First-principles data

An O atom (bonded to 1 Ga and 2 Zn at 1.78 to 1.95 Å) in a-InGaZnO4 (low density, 5.53 g/cc) (quenched, defect-free, sample ID 8) was studied in LAK on r2SCAN geometries (remark: such values missed their lab check; a learned potential made the glass), where its C_Q(¹⁷O) equals 4.73 MHz. An O atom (bonded to 3 In and 1 Zn at 2.09 to 2.29 Å) in amorphous indium gallium zinc oxide with an atomic ratio of In:Ga:Zn = 3:1:2 (quenched, defect-free, sample ID 7) was studied in LAK on r2SCAN geometries (remark: such values missed their lab check; a learned potential made the glass; the sign means little, as η is near 1), where its C_Q(¹⁷O) equals -2.10 MHz. An O atom (bonded to 1 In and 3 Zn; to 4 Zn without the defect; 2.57 Å from the defect) at an O vacancy (charge +2; the missing O was bonded to 1 In and 3 Zn; nearest metals Zn at 1.7 Å, In at 2.0 Å, Zn at 2.6 Å, Zn at 3.1 Å and Zn at 3.2 Å) in amorphous InZnO_x (In/Zn = 1/3) was studied in HSE06 on r2SCAN geometries (remark: such values missed their lab check; a learned potential made the glass; the sign means little, as η is near 1), where its C_Q(¹⁷O) equals 2.69 MHz. Within r²SCAN, an O atom (bonded to 1 Ga and 3 Zn; 3.62 Å from the defect) at an O vacancy (charge +2; the missing O was bonded to 4 Zn; nearest metals Zn at 2.2 Å, Zn at 2.6 Å, Zn at 3.0 Å, Ga at 3.1 Å and Zn at 3.2 Å) in amorphous GaZnO_x (Ga/Zn = 1/2) (remark: such values missed their lab check; a learned potential made the glass) is found to have a C_Q(¹⁷O) of 2.03 MHz and a quadrupole asymmetry parameter η of 0.47. An O atom (bonded to 1 In, 1 Ga and 1 Zn; to 1 In, 1 Ga and 2 Zn without the defect; 2.80 Å from the defect) at interstitial H (charge -1; as H on metal; nearest metals Zn at 1.6 Å, In at 1.9 Å, Ga at 2.8 Å, In at 2.9 Å and In at 2.9 Å) in amorphous indium gallium zinc oxide with an atomic ratio of In:Ga:Zn = 1:2:1 was studied in r²SCAN (remark: such values missed their lab check; a learned potential made the glass; usually not the lowest form at this charge), where its C_Q(¹⁷O) equals 3.06 MHz and its quadrupole asymmetry parameter η equals 0.48. An O atom (bonded to 2 Ga and 1 Zn at 1.86 to 2.13 Å) in amorphous indium gallium zinc oxide with an atomic ratio of In:Ga:Zn = 2:2:1 (quenched, defect-free, sample ID 2) was studied in r2SCAN with semicore states (remark: such values missed their lab check; a learned potential made the glass), where its C_Q(¹⁷O) equals 4.68 MHz. Within HSE06 on r2SCAN geometries, an O atom (bonded to 1 In and 2 Ga; 3.13 Å from the defect) at an O vacancy (charge +2; the missing O was bonded to 2 In and 1 Ga; nearest metals In at 2.5 Å, In at 2.6 Å, Ga at 2.9 Å, Ga at 3.1 Å and In at 3.5 Å) in amorphous InGaO_x (In/Ga = 3/1) (remark: such values missed their lab check; a learned potential made the glass) is found to have a C_Q(¹⁷O) of 5.31 MHz. An O atom (bonded to 3 In and 1 Zn; 2.58 Å from the defect) at an O vacancy holding one H (charge -1; as H on metal; the missing O was bonded to 3 In; nearest metals In at 1.9 Å, In at 2.2 Å, In at 2.4 Å, In at 2.5 Å and Ga at 3.6 Å) in amorphous indium gallium zinc oxide with an atomic ratio of In:Ga:Zn = 5:1:6 was studied in r²SCAN (remark: such values missed their lab check; a learned potential made the glass; it may ionize in a larger cell; metals trap two of the electrons, and in HSE06 such forms are almost never as stable as charge +1; includes a lasting rearrangement of the glass), where its C_Q(¹⁷O) equals 2.23 MHz and its quadrupole asymmetry parameter η equals 0.88.